Calculated properties

amorphous SiO2 with 4.1 OH per nm², reaction O-[C4H12NSi]* + AlMe3 → O-AlMe2* + [C4H12NSi]Me (AlMe3 = trimethylaluminium) at a full inhibitor layer of bis(dimethylamino)dimethylsilane (bound by SiMe2(NMe2)2 + H* → SiC4H12N* + C2H7N; 2.1 per nm²), less one molecule per cell,, 1.45 nm² cell, gas at 10 Pa by transition-state theory on r2SCAN+rVV10 (remark: not checked against measurements; one patch of a glass that a learned potential made; the reference layer relaxed to a lower form; the slab has a lower form; with estimated vibrations) -> log10 of the pre-exponential factor for the reaction from the adsorbed state in s⁻¹ at 250 °C 13.1, log10 of the first-order rate constant for reaction of the adsorbed species, in s⁻¹, at 250 °C -7.4
bare Ru(0001) slab, reaction Hf(OtBu)4 → Hf(OtBu)3* + OtBu* (Hf(OtBu)4 = tetrakis(tert-butoxo)hafnium) at a full inhibitor layer of acetic acid (bound by AcOH → C2H3O2* + ½ H2; 7.6 per nm²), less one molecule per cell,, 1.57 nm² periodic slab, gas held at 10 Pa by transition-state theory on r2SCAN+rVV10 (remark: not checked against measurements; from a constrained structure, not a true saddle; with estimated vibrations) -> log10 of the pre-exponential factor for the reaction from the adsorbed state in s⁻¹ at 250 °C 11.8, log10 of the first-order rate constant for reaction of the adsorbed species, in s⁻¹, at 250 °C -19.4
clean (100) surface of TiN, reaction Ta(NMe2)5 → C10H29N5Ta* + H* (by C-H scission, with the H going to the surface's N; Ta(NMe2)5 = pentakis(dimethylamido)tantalum), 1.16 nm² periodic slab, gas held at 10 Pa by transition-state theory on r2SCAN+rVV10 (remark: this method missed its lab check on sticking probabilities; crowded by its periodic images; with estimated vibrations) -> log10 of the pre-exponential factor for the reaction from the adsorbed state in s⁻¹ at 250 °C 14.9, log10 of the first-order rate constant for reaction of the adsorbed species, in s⁻¹, at 250 °C 5.6